Relaxed structures from a DFT study of gaseous LaCl3(NMe3); name: trichloro(trimethylamine)lanthanum

They can include metastable forms and fragments. An ion may have rearranged or come apart. Learned potentials proposed many of the starting structures.

The neutral form of LaCl3(NMe3) (3 C, 3 Cl, 9 H, 1 La and 1 N atoms, singlet), relaxed in ωB97X-D3(BJ):
17
pbc="F F F"
La -2.021 1.093 -0.007
Cl -1.466 2.378 -2.233
Cl -3.385 -1.154 -0.105
Cl -1.548 2.237 2.313
C 1.282 0.899 0.093
N 0.222 -0.118 0.002
C 0.316 -0.878 -1.255
C 0.238 -1.013 1.17
H 2.283 0.431 0.092
H 1.207 1.583 -0.766
H 1.157 1.476 1.021
H 0.258 -0.184 -2.107
H 1.268 -1.437 -1.311
H -0.52 -1.59 -1.316
H 1.19 -1.572 1.23
H -0.593 -1.73 1.093
H 0.114 -0.419 2.088

The cation of LaCl3(NMe3) (3 C, 3 Cl, 9 H, 1 La and 1 N atoms, charge +1, doublet), relaxed in ωB97X-D3(BJ):
17
pbc="F F F"
La -3.09 1.684 0.016
Cl -1.361 2.273 -1.799
Cl -3.099 -0.88 -0.241
Cl -1.578 1.9 2.089
C 1.401 0.878 0.061
N 0.688 -0.375 -0.005
C 0.378 -0.962 -1.287
C 0.326 -1.064 1.21
H 2.362 0.707 0.579
H 1.565 1.279 -0.945
H 0.808 1.585 0.667
H -0.206 -0.23 -1.872
H 1.324 -1.151 -1.824
H -0.191 -1.889 -1.156
H 0.834 -2.044 1.222
H -0.763 -1.245 1.197
H 0.605 -0.468 2.086

The anion of LaCl3(NMe3) (3 C, 3 Cl, 9 H, 1 La and 1 N atoms, charge -1, doublet), relaxed in ωB97X-D3(BJ):
17
pbc="F F F"
La -1.868 1.417 0.649
Cl -0.949 2.674 -1.572
Cl -3.02 -1.035 0.597
Cl -3.754 3.048 1.65
C 1.541 0.66 -0.038
N 0.341 -0.177 0.026
C 0.067 -0.779 -1.282
C 0.503 -1.217 1.043
H 2.438 0.055 -0.292
H 1.402 1.444 -0.795
H 1.699 1.143 0.938
H -0.079 0.018 -2.026
H 0.905 -1.43 -1.608
H -0.851 -1.38 -1.22
H 1.375 -1.867 0.814
H -0.407 -1.83 1.09
H 0.656 -0.745 2.026

The neutral form of LaCl2(NMe3) (3 C, 2 Cl, 9 H, 1 La and 1 N atoms, doublet), relaxed in ωB97X-D3(BJ):
16
pbc="F F F"
La 0.566 -2.013 1.3
Cl -0.462 -3.623 -0.513
Cl -0.468 -0.996 3.496
C 0.748 -0.055 -1.392
N 0.125 0.113 -0.071
C -1.338 0.223 -0.181
C 0.694 1.261 0.65
H 0.325 -0.941 -1.889
H 0.581 0.832 -2.029
H 1.834 -0.2 -1.273
H -1.627 1.118 -0.763
H -1.776 0.295 0.826
H -1.736 -0.673 -0.679
H 1.778 1.117 0.777
H 0.527 2.203 0.096
H 0.229 1.338 1.644

The cation of LaCl2(NMe3) (3 C, 2 Cl, 9 H, 1 La and 1 N atoms, charge +1, singlet), relaxed in ωB97X-D3(BJ):
16
pbc="F F F"
La -1.554 1.792 -0.305
Cl -0.328 3.291 1.332
Cl -0.85 2.13 -2.719
C 1.38 0.139 -0.274
N -0.034 -0.146 0.054
C -0.602 -1.177 -0.834
C -0.198 -0.511 1.474
H 1.746 0.951 0.369
H 1.455 0.451 -1.325
H 2.004 -0.757 -0.116
H -0.128 -2.16 -0.674
H -0.464 -0.88 -1.884
H -1.682 -1.301 -0.627
H 0.294 -1.471 1.703
H 0.232 0.275 2.111
H -1.271 -0.626 1.714

The anion of LaCl2(NMe3) (3 C, 2 Cl, 9 H, 1 La and 1 N atoms, charge -1, singlet), relaxed in ωB97X-D3(BJ):
16
pbc="F F F"
La 0.4 -1.972 1.794
Cl -0.304 -3.412 -0.381
Cl -0.825 -0.135 3.352
C 0.884 -0.256 -1.247
N 0.128 0.056 -0.031
C -1.309 0.119 -0.311
C 0.605 1.318 0.541
H 0.522 -1.199 -1.677
H 0.784 0.559 -1.994
H 1.948 -0.379 -0.991
H -1.543 0.92 -1.042
H -1.851 0.318 0.626
H -1.642 -0.848 -0.717
H 1.664 1.211 0.822
H 0.506 2.146 -0.191
H 0.032 1.554 1.447
